| Compound | Space group | Theory | Result |
|---|---|---|---|
| BaCoP2O7 | P-1 | r2SCAN+U | magnetic moment 0.00 μB/atom |
| Fe2WO6 | Pbcn | r2SCAN+U | energy separation to the next valence band of the same spin 0.00 eV |